{"formula": "Si3C", "sg": "R3m", "case": "(11-20) surface, 6.6 Å film", "xc": "LDA", "mean density of states in a window of roughly ±0.2 eV centred on EF [states/eV per atom]": 0.336}